Simulation summary

| Crystal | Symmetry | System | Functional | Remark | ω_max(Γ) [cm-1] | observed |
|---|---|---|---|---|---|---|
| AgY2Zn8In | Pmmm, #47 | - | PET-MAD-S 1.6 (machine-learned potential) | without LO-TO splitting | 219 | - |
| cubic perovskite lanthanum aluminum oxide | - | +1% equibiaxial strain in (001) | revPBE+D3(BJ) | without LO-TO splitting | 700 | - |
| molybdenum(IV) sulfide (MoS2) | - | nanosheet | DFT (PBE) | without LO-TO splitting | 457 | - |
| yttrium orthotantalate (YTaO4) | P-4m2, #115 | - | MACE-MPA-0+D3(BJ) (machine-learned potential) | without LO-TO splitting | 672 | YTaO4 (M fergusonite (monoclinic)): highest zone-centre phonon = 825 cm⁻¹ (Raman-active modes only, Raman spectroscopy) |